Simulation summary

Q: What does r²SCAN on r²SCAN+rVV10 geometries give for intact adsorbed SiH2(NMe2)2 on bare NiSi(010), in the setting Pnma, whose b is the shortest axis (coverage 0.89 per nm²) (remark: the thin slab distorts; the surface is metastable, as it has a lower form)?
A: The adsorbate-modified work function is 3.40 eV.

Q: What does DFT-r2SCAN give for an O atom (bonded to 2 In and 1 Zn; 3.00 Å from the defect) at interstitial H (charge -1; as a hydroxyl; nearest metals Zn at 2.3 Å, Zn at 2.4 Å, Zn at 2.5 Å, In at 2.5 Å and Zn at 2.7 Å) in amorphous In-Ga-Zn-O (In:Ga:Zn = 2:1:3) (remark: such values missed their lab check; a learned potential made the glass; it may ionize in a larger cell; metals trap two of the electrons, and in HSE06 such forms are almost never as stable as charge +1; includes a lasting rearrangement of the glass)?
A: The ¹⁷O quadrupolar coupling constant C_Q is 4.22 MHz and the EFG asymmetry parameter η is 0.75.

Task: estimate the r²SCAN on r²SCAN+rVV10 geometries result for a C atom (in C9H24NO3Si, which has no bond to the surface; bonded to 2 H, O and C; 3.9 Å above the adsorbate-free surface's top heavy atom) of reacted (3-aminopropyl)triethoxysilane (turned into C9H24NO3Si (with H from the slab, with no bond to the surface)) on Ru(0001) with 1 ML of H in fcc sites (coverage = 0.63/nm2) (remark: other products may be lower; the hole is probably overscreened in this small cell).
Answer: Bader charge of C with the core hole (hole charge included) -0.59 e and extra electrons in the adsorbate's Bader volumes with the core hole relative to the ground state (overestimate of charge transfer) 0.21

Q: What does HSE06 on r²SCAN geometries give for aluminum-doped silicon (Fd-3m) with a substitutional dopant concentration of 9.2×10²⁰ cm⁻³ (1.85 at.%) (regularly spaced neutral dopants, constrained to the pristine r2SCAN cell, no SO coupling) (remark: not checked against measurements)?
A: The number of free holes per dopant atom is 1 and the calculated host E$_{g}$ without dopants is 1.149 eV.

Task: estimate the DFT-r2SCAN result for orthorhombic CaNiIn$_{2}$ (Cmcm, #63) (r2SCAN-relaxed structure, a < c < b).
Answer: areal ballistic conductance for transport normal to the (001) plane 0.600 ×10¹⁵ S/m², areal ballistic conductance for transport normal to the (100) plane 0.519 ×10¹⁵ S/m², areal ballistic conductance for transport normal to the (010) plane 0.370 ×10¹⁵ S/m², areal ballistic conductance for transport normal to the (110) plane 0.507 ×10¹⁵ S/m², areal ballistic conductance for transport normal to the (101) plane 0.538 ×10¹⁵ S/m² and areal ballistic conductance for transport normal to the (011) plane 0.556 ×10¹⁵ S/m²

Task: estimate the B2GP-PLYP-D3(BJ)//ωB97X-D3(BJ) result for the electron-impact fragmentation of GeOCl gas into the cation GeCl⁺ and the atomic anion O⁻ (remark: not checked against measurements).
Answer: thermochemical reaction threshold ΔE(0 K) 9.83 eV

Task: estimate the HSE06+rVV10 on r²SCAN+rVV10 geometries result for one Nb atom on suspended single-layer h-BN with a 21.8° tilt GB made of 5-7 rings, B-B bonded (remark: the same calculation in r2SCAN+rVV10 missed its lab check).
Answer: adsorption energy at the most stable site, relative to the isolated atom (positive = bound) 1.41 eV, E$_{TS}$ (through-sheet penetration, free atom = 0) 1.36 eV, energy at the most stable site relative to an adatom on the pristine sheet -0.49 eV and energy relative to an adatom on the pristine sheet at the transition state for passing through 2.28 eV

Task: estimate the ωB97M-V/SMD//B3LYP-D4 result for aqueous Si-N scission with the HF/H$_{3}$O⁺ pair as the etchant (Si(CH$_{3}$)$_{3}$-NHSiH$_{3}$ cluster for SiCN) (3 additional explicit water molecules, 1 M preassociated etchant, direct pathway without adduct formation) (remark: this method missed its lab check).
Answer: electronic energy of the pre-reaction complex with respect to the separated reactants -72.3 kJ/mol, electronic energy of the transition state relative to the separated reactants (Si-F forms, Si-N breaks and H transfer) -50.1 kJ/mol and product complex (PC) electronic energy relative to infinitely separated reactants -131.6 kJ/mol

Task: estimate the RPBE result for the (101)[010] symmetric tilt grain boundary in C11b WSi2 (uniaxial strain along the GB normal at 0 K with no lateral strain, 24-site bicrystal supercell, shortest dimension 3.2 Å, 12 Å between GBs, E$_{cut}$ = 450 eV, zero strain at the clean bicrystal length, positive in tension) (remark: not fully relaxed).
Answer: axial stress at an applied strain of 15.75% 24.1 GPa, axial stress at an applied strain of 16.5% 22.8 GPa and axial stress at an applied strain of 18% 23.6 GPa

Q: What does r²SCAN-D4//ωB97X-D3(BJ) give for the gas-phase dissociative ionization e⁻ + InMeF(dmp) → InF(dmp)⁺ + CH3 + 2 e⁻ (dmp: 3-dimethylaminopropyl) (remark: not checked against measurements)?
A: The thermochemical reaction threshold ΔE(0 K) is 8.50 eV.

Q: What does r²SCAN+rVV10 give for the 6-cation-layer unsupported (001) slab of anatase TiO$_{2}$ (space group I41/amd) ((2×2) surface cell, 2 extra O in peroxide form per face per 57 Å²) (remark: not checked against measurements; these methods wrongly put other TiO2 phases below rutile)?
A: The relative energy (bulk P42/mnm rutile plus free O$_{2}$ at 0 K taken as zero) is 401.0 meV per cation and the total energy of the uncleaved crystal relative to that of bulk rutile (space group P42/mnm) is -4.3 meV per cation.

Task: estimate the scalar-relativistic r²SCAN result for a pair of neutral Co and Bi atoms in vacuum (most stable electronic state found within the spin-unrestricted approach).
Answer: mean-square total spin ⟨S²⟩ at a distance of 0.35 Å 6.01, mean-square total spin ⟨S²⟩ at a distance of 0.4 Å 2.02, mean-square total spin ⟨S²⟩ at a distance of 0.45 Å 2.01, mean-square total spin ⟨S²⟩ at a distance of 0.5 Å 2.01, mean-square total spin ⟨S²⟩ at a distance of 0.6 Å 2.01 and mean-square total spin ⟨S²⟩ at a distance of 0.7 Å 2.01

Task: estimate the rev-vdW-DF2 result for surface decomposition of SiHF$_{2}$* to SiF$_{2}$* + H* on the Si termination of NbSi$_{2}$(10$\bar{1}$2).
Answer: d(Si–H) at the transition state for the bond being cleaved 2.02 angstrom, absolute value of the transition-state imaginary frequency, frozen slab 229 1/cm, Bader charge on the adsorbate in the transition state (net) -0.51 e and zero-point energy contribution to the forward activation barrier -0.08 eV

Task: estimate the DFT-PBEsol result for a single adatom of Sb on a one-layer-thick MoS$_{2}$ sheet (remark: the same calculation in r2SCAN+rVV10 missed its lab check on barriers; the search for paths was incomplete; a saddle lies slightly off the traced path; assumes that the spin changes freely along the path).
Answer: lowest-barrier direction's hop activation energy 0.236 eV

Q: What does ωB97X-D3(BJ) give for the bimolecular gas-phase exchange Ga(C$_{2}$H$_{5}$)$_{3}$ + AlH$_{3}$ → GaH(C$_{2}$H$_{5}$)$_{2}$ + AlH$_{2}$(C$_{2}$H$_{5}$)?
A: The reaction entropy ΔS$_{r}$ (298 K, 1 bar) is 35.4 J/(mol K) and the zero-point vibrational energy contribution to the heat of reaction is 2.2 kJ/mol.

Task: estimate the LAK on r²SCAN geometries result for a Ga atom (bonded to 4 O; 3.79 Å from the defect) at an O vacancy (charge 0; the missing O was bonded to 1 In, 1 Ga and 2 Zn; nearest metals Ga at 1.6 Å, Zn at 1.7 Å, In at 2.4 Å, Zn at 2.6 Å and Zn at 3.3 Å) in amorphous In-Ga-Zn-O (In:Ga:Zn = 1:1:4) (remark: such values missed their lab check; a learned potential made the glass).
Answer: ⁷¹Ga quadrupole coupling constant (C_Q) 11.1 MHz

Q: What does scalar-relativistic MP2 give for an isolated pair of neutral Rh and Cs atoms (lowest electronic state found, relative to the separate atoms) (remark: not checked against measurements; less sure, as one determinant describes the pair poorly)?
A: The E$_{int}$ at R = 0.9 Å is 434.1 eV.

Task: estimate the DFT-r2SCAN result for an O atom (bonded to 2 In and 1 Ga; 2.95 Å from the defect) at an O vacancy holding one H (charge -1; as H on metal; the missing O was bonded to 1 In and 2 Ga; nearest metals Ga at 1.9 Å, Ga at 2.1 Å, In at 2.2 Å, In at 3.5 Å and Ga at 3.7 Å) in amorphous oxide of In and Ga in the atomic ratio 1:1 (remark: not checked against measurements; a learned potential made the glass; metals trap two of the electrons, and in HSE06 such forms are almost never as stable as charge +1; without the cell's charged background, about 0.2 eV higher per unit of positive charge; with the core hole its sign may differ).
Answer: initial-state chemical shift of the O 1s binding energy from its mean in the defect-free film 0.00 eV and O 1s binding energy shift in the initial-state approximation, relative to the same atom without the defect -0.04 eV

Task: estimate the rev-vdW-DF2 with HSE06 band edges result for Al-site Ge in monoclinic ScAl$_{7}$N$_{8}$ (Cm, #8) (atomically ordered alloy, substitution at the 2a Wyckoff site, 4 neighbouring N atoms, average site–N distance 1.91 Å, atoms exchanged with the pure elements) (remark: not checked against measurements).
Answer: defect formation energy with E$_{F}$ halfway between the VBM and CBM 2.87 eV and favoured charge state with the Fermi energy at the middle of the band gap 1 e

Task: estimate the HSE06 on r²SCAN geometries result for an O atom (bonded to 4 Zn at 1.90 to 2.02 Å) in amorphous Ga-Zn oxide (Ga:Zn = 1:5) (defect-free, quenched sample 1) (remark: such values missed their lab check; a learned potential made the glass).
Answer: ¹⁷O quadrupolar coupling constant C_Q 1.64 MHz

Q: What does optB88-vdW//rev-vdW-DF2 give for Pt(CH$_{2}$CHCH$_{2}$)$_{2}$ adsorbate on PtSi(011) with Si termination, indexed with axes b < a < c (remark: the same calculation in rev-vdW-DF2 missed its lab check on binding energies)?
A: The adsorption Gibbs free energy ΔG$_{ads}$(T, p) at T = 200 °C and p = 10 Pa, harmonic approximation is -2.53 eV, the adsorption Gibbs free energy ΔG$_{ads}$(T, p) at T = 300 °C and p = 10 Pa, harmonic approximation is -2.25 eV and the adsorption Gibbs free energy ΔG$_{ads}$(T, p) at T = 400 °C and p = 10 Pa, harmonic approximation is -1.97 eV.

Q: What does ωB97M-V/SMD//B3LYP-D4 give for the oxidative attack of Br$_{2}$ on the Ge–S bond of the GeH$_{2}$(OH)–SGeH$_{3}$ cluster model of GeS$_{2}$ in water (3 additional explicit water molecules, 1 M etchant, stepwise oxidation) (remark: this method missed its lab check)?
A: The electronic energy of the pre-reaction complex with respect to the separated reactants is -34.6 kJ/mol, the electronic energy of the first intermediate relative to the separated reactants (with the bond whole) is -47.3 kJ/mol, the ΔE$_{elec}$ of INT2 (bond broken, new group on the center) vs. separated reactants is -88.1 kJ/mol, the electronic energy ΔE of the third TS (transfer of H) measured from the isolated reactants is -87.1 kJ/mol, the electronic energy of the third intermediate relative to the separated reactants (with the bond broken and a new group on the center) is -92.4 kJ/mol and the product complex (PC) electronic energy relative to infinitely separated reactants is -100.0 kJ/mol.

Q: What does CCSD(T)//ωB97X-D3(BJ) give for the loss of H⁻ from HfHF on gas-phase electron attachment to leave neutral HfF (remark: not checked against measurements)?
A: The thermochemical reaction threshold ΔE(0 K) is 1.91 eV.

Q: What does DFT-r2SCAN give for F in an interstitial position in 4H-silicon carbide (4H structure, net charge +1)?
A: The Q_Si (Bader, single atom at r = 3.2 Å from the defect centre) is 2.74 e, the Q_C (Bader, single atom at r = 3.3 Å from the defect centre) is -2.72 e, the Q_C (Bader, single atom at r = 3.5 Å from the defect centre) is -2.73 e and the Q_C (Bader, single atom at r = 4.1 Å from the defect centre) is -2.73 e.